First-principles data

transition-state theory on r²SCAN-D4//PBE0-D3(BJ) predicts that the gas-phase reaction Ta(NEt)(OiPr)3 → Ta(NEt)(OH)(OiPr)2 + propene (remark: not checked against measurements) has a log10 of the high-pressure-limit rate constant in s⁻¹ at 200 °C of -11.9, a log10 of the high-pressure-limit rate constant in s⁻¹ at 300 °C of -7.4 and a log10 of the high-pressure-limit rate constant in s⁻¹ at 400 °C of -4.2.
transition-state theory on ωB97M-V//PBE0-D3(BJ) predicts that the gas-phase reaction Ti(NEtMe)(OMe)3 → TiH(OMe)3 + MeN=CHMe (remark: not checked against measurements) has a log10 of the high-pressure-limit rate constant in s⁻¹ at 200 °C of -6.8, a log10 of the high-pressure-limit rate constant in s⁻¹ at 300 °C of -3.4 and a log10 of the high-pressure-limit rate constant in s⁻¹ at 400 °C of -0.9.
transition-state theory on r²SCAN-D4//PBE0-D3(BJ) gives the gas-phase reaction GaH2(NEtMe) → GaH + HNEtMe (remark: not checked against measurements) a log10 of the high-pressure-limit rate constant in s⁻¹ at 200 °C of -12.2, a log10 of the high-pressure-limit rate constant in s⁻¹ at 300 °C of -7.7 and a log10 of the high-pressure-limit rate constant in s⁻¹ at 400 °C of -4.6.
transition-state theory on r²SCAN-D4//PBE0-D3(BJ) gives the gas-phase reaction GaH2(iPr) → GaH + C3H8 (remark: not checked against measurements) a log10 of the high-pressure-limit rate constant in s⁻¹ at 200 °C of -8.4, a log10 of the high-pressure-limit rate constant in s⁻¹ at 300 °C of -4.6 and a log10 of the high-pressure-limit rate constant in s⁻¹ at 400 °C of -2.0.
transition-state theory on CCSD(T)//PBE0-D3(BJ) predicts that the gas-phase reaction Te(OEt)2 → Te(OH)(OEt) + C2H4 (remark: not checked against measurements) has a log10 of the high-pressure-limit rate constant in s⁻¹ at 200 °C of -13.3, a log10 of the high-pressure-limit rate constant in s⁻¹ at 300 °C of -8.4 and a log10 of the high-pressure-limit rate constant in s⁻¹ at 400 °C of -5.0.
transition-state theory on CCSD(T)//PBE0-D3(BJ) gives the gas-phase reaction Hf(NMe2)3(OtBu) → Hf(NMe2)3(OH) + Me2C=CH2 (remark: not checked against measurements) a log10 of the high-pressure-limit rate constant in s⁻¹ at 200 °C of -16.2, a log10 of the high-pressure-limit rate constant in s⁻¹ at 300 °C of -11.0 and a log10 of the high-pressure-limit rate constant in s⁻¹ at 400 °C of -7.3.
transition-state theory on CCSD(T)//PBE0-D3(BJ) gives the gas-phase reaction InCl2(StBu) → InCl2(SH) + Me2C=CH2 (remark: not checked against measurements) a log10 of the high-pressure-limit rate constant in s⁻¹ at 200 °C of -9.3, a log10 of the high-pressure-limit rate constant in s⁻¹ at 300 °C of -5.1 and a log10 of the high-pressure-limit rate constant in s⁻¹ at 400 °C of -2.2.
transition-state theory on ωB97M(2)//PBE0-D3(BJ) gives the gas-phase reaction Si(iPr)F3 → SiHF3 + propene (remark: not checked against measurements) a log10 of the high-pressure-limit rate constant in s⁻¹ at 200 °C of -26.5, a log10 of the high-pressure-limit rate constant in s⁻¹ at 300 °C of -19.5 and a log10 of the high-pressure-limit rate constant in s⁻¹ at 400 °C of -14.7.
transition-state theory on ωB97M-V//PBE0-D3(BJ) predicts that the gas-phase reaction SeEt2 → SeHEt + C2H4 (remark: not checked against measurements) has a log10 of the high-pressure-limit rate constant in s⁻¹ at 200 °C of -15.7, a log10 of the high-pressure-limit rate constant in s⁻¹ at 300 °C of -10.5 and a log10 of the high-pressure-limit rate constant in s⁻¹ at 400 °C of -6.9.
transition-state theory on ωB97M(2)//PBE0-D3(BJ) gives the gas-phase reaction SiEt(OMe)3 → SiH(OMe)3 + C2H4 (remark: not checked against measurements) a log10 of the high-pressure-limit rate constant in s⁻¹ at 200 °C of -27.0, a log10 of the high-pressure-limit rate constant in s⁻¹ at 300 °C of -20.0 and a log10 of the high-pressure-limit rate constant in s⁻¹ at 400 °C of -15.1.
transition-state theory on ωB97M-V//PBE0-D3(BJ) gives the gas-phase reaction Mo(NEt2)4 → MoH(NEt2)3 + EtN=CHMe (remark: not checked against measurements; the saddle lies below the separated products; a ground state's spin is unsure; the products need a change of spin) a log10 of the high-pressure-limit rate constant in s⁻¹ at 200 °C of -0.8, a log10 of the high-pressure-limit rate constant in s⁻¹ at 300 °C of 1.7 and a log10 of the high-pressure-limit rate constant in s⁻¹ at 400 °C of 3.5.
transition-state theory on ωB97M-V//PBE0-D3(BJ) predicts that the gas-phase reaction ZnMe(NHMe) → ZnHMe + HN=CH2 (remark: not checked against measurements) has a log10 of the high-pressure-limit rate constant in s⁻¹ at 200 °C of -7.5, a log10 of the high-pressure-limit rate constant in s⁻¹ at 300 °C of -4.0 and a log10 of the high-pressure-limit rate constant in s⁻¹ at 400 °C of -1.5.
transition-state theory on CCSD(T)//PBE0-D3(BJ) gives the gas-phase reaction Hf(vinyl)(NMe2)3 → HfH(NMe2)3 + C2H2 (remark: not checked against measurements) a log10 of the high-pressure-limit rate constant in s⁻¹ at 200 °C of -9.0, a log10 of the high-pressure-limit rate constant in s⁻¹ at 300 °C of -5.1 and a log10 of the high-pressure-limit rate constant in s⁻¹ at 400 °C of -2.3.
transition-state theory on PBE0-D3(BJ)//ωB97M-V predicts that the gas-phase reaction WO(OtBu)4 → WO(OH)(OtBu)3 + Me2C=CH2 (remark: not checked against measurements) has a log10 of the high-pressure-limit rate constant in s⁻¹ at 200 °C of -6.4, a log10 of the high-pressure-limit rate constant in s⁻¹ at 300 °C of -2.8 and a log10 of the high-pressure-limit rate constant in s⁻¹ at 400 °C of -0.2.
transition-state theory on ωB97M(2)//PBE0-D3(BJ) gives the gas-phase reaction AlMe2(vinyl) → AlHMe2 + C2H2 (remark: not checked against measurements) a log10 of the high-pressure-limit rate constant in s⁻¹ at 200 °C of -9.2, a log10 of the high-pressure-limit rate constant in s⁻¹ at 300 °C of -5.2 and a log10 of the high-pressure-limit rate constant in s⁻¹ at 400 °C of -2.4.
transition-state theory on ωB97M-V//PBE0-D3(BJ) gives the gas-phase reaction Ta(NMe2)5 → TaH(NMe2)4 + MeN=CH2 (remark: not checked against measurements; the saddle lies below the separated products) a log10 of the high-pressure-limit rate constant in s⁻¹ at 200 °C of -3.7, a log10 of the high-pressure-limit rate constant in s⁻¹ at 300 °C of -0.8 and a log10 of the high-pressure-limit rate constant in s⁻¹ at 400 °C of 1.3.
transition-state theory on CCSD(T)//PBE0-D3(BJ) predicts that the gas-phase reaction S(NEtMe)2 → SH(NEtMe) + MeN=CHMe (remark: not checked against measurements) has a log10 of the high-pressure-limit rate constant in s⁻¹ at 200 °C of -28.7, a log10 of the high-pressure-limit rate constant in s⁻¹ at 300 °C of -21.3 and a log10 of the high-pressure-limit rate constant in s⁻¹ at 400 °C of -16.1.
transition-state theory on CCSD(T)//PBE0-D3(BJ) predicts that the gas-phase reaction BCl2(OMe) → BHCl2 + HCHO (remark: not checked against measurements) has a log10 of the high-pressure-limit rate constant in s⁻¹ at 200 °C of -18.4, a log10 of the high-pressure-limit rate constant in s⁻¹ at 300 °C of -12.8 and a log10 of the high-pressure-limit rate constant in s⁻¹ at 400 °C of -8.9.
transition-state theory on CCSD(T)//PBE0-D3(BJ) gives the gas-phase reaction SbH2(NHMe) → SbH3 + HN=CH2 (remark: not checked against measurements) a log10 of the high-pressure-limit rate constant in s⁻¹ at 200 °C of -20.9, a log10 of the high-pressure-limit rate constant in s⁻¹ at 300 °C of -15.0 and a log10 of the high-pressure-limit rate constant in s⁻¹ at 400 °C of -10.8.
transition-state theory on r²SCAN-D4//PBE0-D3(BJ) predicts that the gas-phase reaction AlH3 → AlH + H2 (remark: not checked against measurements) has a log10 of the high-pressure-limit rate constant in s⁻¹ at 200 °C of -13.3, a log10 of the high-pressure-limit rate constant in s⁻¹ at 300 °C of -8.4 and a log10 of the high-pressure-limit rate constant in s⁻¹ at 400 °C of -5.0.
transition-state theory on ωB97M-V//PBE0-D3(BJ) predicts that the gas-phase reaction AlCl2(NEtMe) → AlCl2(NHMe) + C2H4 (remark: not checked against measurements) has a log10 of the high-pressure-limit rate constant in s⁻¹ at 200 °C of -21.7, a log10 of the high-pressure-limit rate constant in s⁻¹ at 300 °C of -15.6 and a log10 of the high-pressure-limit rate constant in s⁻¹ at 400 °C of -11.2.
transition-state theory on ωB97M(2)//PBE0-D3(BJ) gives the gas-phase reaction PH2(NEt2) → PH3 + EtN=CHMe (remark: not checked against measurements) a log10 of the high-pressure-limit rate constant in s⁻¹ at 200 °C of -23.3, a log10 of the high-pressure-limit rate constant in s⁻¹ at 300 °C of -16.8 and a log10 of the high-pressure-limit rate constant in s⁻¹ at 400 °C of -12.3.
transition-state theory on ωB97M-V//PBE0-D3(BJ) gives the gas-phase reaction V(NEt2)4 → VH(NEt2)3 + EtN=CHMe (remark: not checked against measurements) a log10 of the high-pressure-limit rate constant in s⁻¹ at 200 °C of -9.4, a log10 of the high-pressure-limit rate constant in s⁻¹ at 300 °C of -5.5 and a log10 of the high-pressure-limit rate constant in s⁻¹ at 400 °C of -2.7.
transition-state theory on CCSD(T)//PBE0-D3(BJ) predicts that the gas-phase reaction Sc(iBu)3 → ScH(iBu)2 + Me2C=CH2 (remark: not checked against measurements; the saddle lies below the separated products) has a log10 of the high-pressure-limit rate constant in s⁻¹ at 200 °C of 5.1, a log10 of the high-pressure-limit rate constant in s⁻¹ at 300 °C of 6.6 and a log10 of the high-pressure-limit rate constant in s⁻¹ at 400 °C of 7.6.